Simulation summary

| formula | symmetry | case | theory | remark | result |
|---|---|---|---|---|---|
| Cu on Ga's site near the interface of amorphous Al2O3 on amorphous InGa3Zn2O8 | - | 0.4 Å into the amorphous InGa3Zn2O8 from interface 1, at a site bonded to 4 O | TASK | one site in one model; the glass itself may hold the carrier; includes a wider rearrangement of the stack; involves a charge at which the stack's own anions bond to each other; not converged with the cell's size; an unsure charge correction; a broken-symmetry spin state; its depth differs with its charge | (+4/-1) charge transition level above the a-InGa3Zn2O8 VBM 0.30 eV |
| reaction MoCp2Cl2* → Mo(cyclo[CCHCHCHCH])CpCl2* + H* on Mo(110) precovered with 9.1 CO per nm² | - | slab area 1.75 × 10⁻¹⁴ cm² per cell | harmonic transition-state theory on optB88-vdW//rev-vdW-DF2 | the same calculation in rev-vdW-DF2 missed its lab check on clean surfaces' barriers; an adsorbed state may be short-lived; may be too fast, as any rise to the separated fragments isn't counted | lg(k_fwd/s⁻¹) at 200 °C 0.1; lg(k_fwd/s⁻¹) at 300 °C 2.2; lg(k_fwd/s⁻¹) at 400 °C 3.8 |
| bare MgO(100) | - | surface Mg atom (bonded to 5 O, and to B of the adsorbate; level with the adsorbate-free surface's top heavy atom; one of 2 alike) beside reacted B2H6 (rearranged), coverage 0.71 per nm² | PBEsol ΔSCF on r²SCAN+rVV10 geometries | its lab check passed, but had no case like this; its calibration, in a metal, may not carry over; other products may be lower | Mg 2p3/2 core-level binding energy (CLBE, from the surface's pre-adsorption vacuum level, aligned to one measured peak) 53.76 eV |
| beta-Ga2O3 | C2/m | Li on Ga's site next to Zn on Ga's site, charge 0, spin 1/2, on the Ga site with 4 O at a mean 1.84 Å and the Ga site with 4 O at a mean 1.84 Å, about C1 symmetry, nucleus: Ga with 6 O at 1.94 to 2.09 Å, 1.98 Å from the atom with the most spin | DFT-HSE06 | the isotropic part lacks core polarization | gallium-69 hyperfine parameter along the principal axis of weakest coupling -53.7 MHz; intermediate-magnitude principal value of the ⁶⁹Ga hyperfine tensor -54.8 MHz; ⁶⁹Ga principal hyperfine coupling constant (largest in magnitude) -55.3 MHz |
| gaseous NH2Cl | - | name: chloroamine | binary-encounter-Bethe (BEB) theory on G0W0 levels//ωB97X-D3(BJ) | this method missed its lab check | peak total electron-impact ionisation cross-section 6.20 Å² |
| amorphous phosphosilicate with a 1:8 phosphorus-to-silicon atom ratio (represented by Si32P4O74) | - | reaction Si-O + H2S → Si-SH + H-O of one molecule with one Si-O bond, one site picked for a low-lying product, d(Si–O) = 1.63 Å, ∠Si–O–Si = 137°, attacked Si bound to 4 O, leaving O to 2 Si | rev-vdW-DF2 on r²SCAN+rVV10 geometries | the same calculation in r2SCAN+rVV10 missed its lab check on reaction energies; the glass is a bond-switching model | ΔE_rxn (vs. free molecule + empty glass, negative = favourable) 0.11 eV |
| sulfur atom adsorbed on the Al/Co termination of CoAl(110) | - | S at its most stable site, 1.5 atoms/nm² | rev-vdW-DF2 | this method missed its lab check on pure metals | adsorption energy of S relative to H2S(g) − H2(g) (negative = exothermic) -2.11 eV |
| TiB2 | P6/mmm | AlB2 prototype, fully relaxed shear in the (0001)[1-100] slip system | DFT-r2SCAN | - | change in volume when sheared to 21% strain 5.1 %; change in volume when sheared to 24.5% strain 6.6 %; change in volume when sheared to 28% strain 8.3 %; change in volume when sheared to 31.5% strain 9.9 %; change in volume when sheared to 35% strain 11.7 % |
| H-covered Si(111) with one adatom bound to each topmost Si | - | etch step (*Si)SiI3 + HI(g) → *SiH + SiI4(g) (HI breaking the last Si-Si back bond; once the site has reacted with 2 HI), simulation box with 1.15 nm² in-plane area | r²SCAN+rVV10 | other bonds change too | ΔZPE‡ (relative to the adsorbed state) -0.03 eV; zero-point vibrational energy (ZPVE) contribution to the transition state energy relative to isolated reactants -0.02 eV |
| hydroxylated (-111) face of monoclinic-phase HfO2 bearing 2.3 terminal and 2.3 bridging OH groups per square nanometer | - | surface Hf atom (bonded to 5 O, and to S of the adsorbate; 1.6 Å below the adsorbate-free surface's top heavy atom) beside adsorbed atomic S, coverage 0.76 × 10¹⁴ cm⁻² | PBEsol ΔSCF on r²SCAN+rVV10 geometries | its lab check passed, but had no case like this; its calibration, in a metal, may not carry over; a bond of the surface opens; less sure for a transition metal in a compound | Hf 4f7/2 core-level binding energy (CLBE, from the surface's pre-adsorption vacuum level, aligned to one measured peak) 20.95 eV |
| hydroxylated α-cristobalite SiO2(101) (single silanols, 4.9 OH/nm²) | - | band of the symmetric Si-C stretch of CH3 bonded to Si (mixed with the symmetric Si-O stretch of O bonded to two Si; one mode per cell) at the reacting site before the step O-SiMe3* + MoO2Cl2 → O-MoO2Cl* + SiMe3Cl (earlier: SiMe3(NMe2) binds at O-H and loses NMe2 as HNMe2), computational cell 1.6 nm² in area | r²SCAN+rVV10 | - | average length of the bonds undergoing the stretching vibration 1.860 Å; Cartesian force constant of the bonded pair projected onto the bond axis 15.3 eV/Å² |
| transition state for nitrogen diffusion into ferromagnetic nickel(111) | - | the weakest-bound atom of a 4.2 N atoms/nm² adlayer (2 per cell), others kept on the surface, between its most stable site within 2.15 Å below the surface and that 2.15–4.3 Å deep | rev-vdW-DF2 | - | maximum host displacement Δr_max due to all N atoms in the cell 0.28 Å; substrate deformation energy per supercell caused by all its N atoms 1.30 eV |
| a-InGaZnO (In:Ga:Zn = 2:3:1) | - | O atom (bonded to 2 In and 1 Ga; 3.04 Å from the defect) at an O vacancy holding two H (charge +2; as one H on metal and a hydroxyl; the missing O was bonded to 1 In and 2 Ga; nearest metals Ga at 1.9 Å, In at 1.9 Å, Ga at 3.1 Å, Ga at 3.2 Å and Ga at 3.6 Å) | LAK on r²SCAN geometries | such values missed their lab check; a learned potential made the glass; includes a lasting rearrangement of the glass | electric quadrupole coupling constant C_Q of the O-17 nucleus 4.22 MHz |
| AlN | - | Li_Al center, charge +1, spin 3/2, about C3v symmetry, nucleus: N with 4 Al at 1.87 to 1.94 Å, 3.13 Å from the atom with the most spin | PBEsol on HSE06 geometries | - | isotropic part of the nitrogen-14 hyperfine tensor -0.01 MHz; dipolar hyperfine coupling T of ¹⁴N (A∥ = A_iso + 2T) -0.09 MHz; ¹⁴N quadrupole coupling constant e²qQ/h 0.01 MHz; Voronoi atomic spin population ρ 0.028 electrons |
| lone Ti atom adsorbed on Al(111) with both in-plane lattice constants expanded by 1.5% | - | - | transition-state theory on r²SCAN+rVV10 | not checked against measurements; only a scale, as the barrier is under 3 kT | per-path rate constant for hopping in the lowest-barrier direction at 400 °C 1.8e+11 s⁻¹ |
| GaP | - | H_i–N_P complex, charge 0, C3v symmetry, local vibrational mode: the highest of 4, mainly a stretch of N-H | PBEsol at r²SCAN's lattice | - | harmonic mode frequency ω (64-site supercell, Brillouin zone sampled at one point) 2794 cm-1 |
| Ge(111) with every top Ge atom bearing a single H | - | etch step (*Ge)SiCl3 + Cl(g) → *Ge• + SiCl4(g) (Cl• breaking the last Si-Ge back bond, from the Si side), periodic surface cell, 1.25 nm² in area | HSE06-D3(BJ)//r²SCAN+rVV10 | not checked against measurements; its electronic state is in doubt | energy change on desorption of the gaseous product 0.43 eV |
| Ta2N | P-31m | P at a vacancy trap on the N sublattice, lowest-energy N site, P coordinated to 6 Ta | DFT-r2SCAN | - | d_min(P-Ta) 2.33 Å; d(P–V_N) with the vacancy at the nearest ideal N site 0.00 Å |
| H-decorated O vacancy near the interface of amorphous HfO2 on amorphous Al2O3 | - | in the amorphous Al2O3, 5.0 Å away from interface 1 | DFT-r2SCAN | one site in one model; one charge is only metastable; the glass itself may hold the carrier; the passivant doesn't stay bonded at the defect; the same calculation in HSE06 missed its lab check | (+2/+1) charge transition level above the a-HfO2 VBM -0.31 eV |
| α-Al2O3 | R-3c | Zn_Al–Y_Al complex, charge +2, spin 3/2, about C1 symmetry, nucleus: O with 4 Al at 1.88 to 2.04 Å, 2.45 Å from the atom with the most spin | PBEsol on HSE06 geometries | the ground state is unsure | a_iso(¹⁷O) -4.43 MHz; uniaxial hyperfine constant b of the oxygen-17 nucleus (A∥ = a + 2b) -8.82 MHz; ¹⁷O NQCC -1.22 MHz; Voronoi atomic spin population ρ 0.165 electrons |
| rutile TiO2 | - | F_O–Al_Ti complex, charge -1, spin 1/2, about C1 symmetry, nucleus: Ti with 6 O at 1.98 to 2.04 Å, with the most spin | PBEsol on HSE06 geometries | not checked against measurements | CQ(⁴⁷Ti) 9.16 MHz |
| Si dangling bond plus S, back-bonded to two Si and one O, near the interface of a HfO2/SiO2 stack on Si(001) | - | 0.6 Å deep in Si, interface 1, top SiO2/Si(001) interface | TASK | one site in one model; a lower structure may be missing; the passivant also bonds to other atoms; its rebonding leaves an atom further out short of a bond; the same calculation in HSE06 missed its lab check | (0/-1) charge transition level above the Si VBM 0.16 eV |
| P substituting for Si at the Σ9 (221)[1-10] symmetric tilt grain boundary of fluorite CoSi2 | - | boundary loaded with 0.79 solute atoms per nm² | RPBE | not checked against measurements | E_seg (best site, relative to the matching site in bulk CoSi2, negative if bound) -0.34 eV |
| O-deficient antipolar orthorhombic (Pbca) ZrO2 with 1.56% of the O sites vacant, uncompensated | - | coherent with the polar phase's (001) plane at 0% biaxial strain, in its own energetically preferred orientation, Zr32O63 simulation cell | DFT-r2SCAN | not checked against measurements | minimum pseudocubic lattice parameter 5.046 Å; pseudocubic lattice parameter bpc, with apc ≤ bpc ≤ cpc 5.073 Å; length of the longest pseudocubic cell edge 5.284 Å |
| A-La2O3 | - | H_i–Hf_La complex, charge -1, spin 1/2, about Cs symmetry, nucleus: La with 7 O at 2.33 to 2.76 Å, 4.07 Å from the atom with the most spin, mean of 2 alike | DFT-HSE06 | hardly checked against measurements for such a metal; a lower, rearranged state exists; the cell is far too small for this state; the orbital term is left out, and may be large; the isotropic part lacks core polarization | ¹³⁹La Fermi contact hyperfine coupling 11.9 MHz; axial component T of the ¹³⁹La A-tensor (A∥ = a_iso + 2T) 0.26 MHz |
| gaseous Ge(hmds)(OH) | - | name: (bis(trimethylsilyl)amido)(hydroxo)germanium | ωB97X-D3(BJ) | - | stockholder (Hirshfeld) charge on Ge 0.34 e; Hirshfeld group charge of the hmds ligand -0.18 e; Hirshfeld charge of the hydroxo ligand -0.16 e |
| the reaction IrCl(CO)3* → IrCl(CO)2* + CO* on Al/Ir-terminated IrAl(110) precovered with 3.9 C2H5 per nm² | - | 1.02 nm² cell | harmonic transition-state theory on r²SCAN+rVV10//rev-vdW-DF2 | the same calculation in rev-vdW-DF2 missed its lab check on clean surfaces' barriers; may be too fast, as any rise to the separated fragments isn't counted | lg(k_fwd/s⁻¹) at 200 °C 8.5; lg(k_fwd/s⁻¹) at 300 °C 9.2; lg(k_fwd/s⁻¹) at 400 °C 9.8 |
| amorphous indium-gallium oxide (1:5 In:Ga) | - | O atom (bonded to 1 In and 2 Ga; 3.97 Å from the defect) at an O vacancy holding one H (charge -1; as H on metal; the missing O was bonded to 3 Ga; nearest metals Ga at 1.6 Å, Ga at 1.8 Å, Ga at 2.5 Å, Ga at 3.4 Å and Ga at 3.6 Å) | HSE06 on r²SCAN geometries | such values missed their lab check; a learned potential made the glass; metals trap two of the electrons, and in HSE06 such forms are almost never as stable as charge +1 | electric quadrupole coupling constant C_Q of the O-17 nucleus 6.17 MHz |
| the sixth transition state in the aqueous cleavage of the Si-N bond of Si(NH2)2(OH)-NHSiH3 (a cluster model of silicon nitride) by HF | - | 2 further explicit waters, etchant at 1 mol/L, associative path; at this point: H transfer | B3LYP-D4/C-PCM | - | Si–N(leaving group) distance 1.988 Å; magnitude of the imaginary frequency ν‡ 987 cm-1 |
| slab model of the orthorhombic Pca21 ZrO2 (100) surface (free-standing, 6 cation layers) | - | polar axis: c, substitution: 3 O → 2 N, substitutions per face per cell: 1, cell area: 26 Å² | HSE06 on r²SCAN+rVV10 geometries | not checked against measurements; the bare film is only metastable | energy to replace 3 O of the bare film with 2 N, using NH3 and producing H2O (negative if favored) 4.883 eV; ionisation energy change ΔIE from the bare film (bulk band-edge reference, two-face average) 0.22 eV |
| hydroxylated bixbyite In2O3(111) with 3.4 bridging OH/nm² | - | reaction OH* + AcOH → OAc* + H2O (surface group's replacement), slab model with a 1.78 nm² lateral cell | r²SCAN+rVV10 | not checked against measurements | energy of the separated products relative to the separated reactants, at the best site found -0.94 eV |
| an extra O atom in amorphous TaB2 | - | mean over cells | r²SCAN on a learned potential's geometries | a learned potential made the glass; too high, as those sites weren't relaxed in DFT | median relative energy of the remaining sites above the ground-state site 2.82 eV |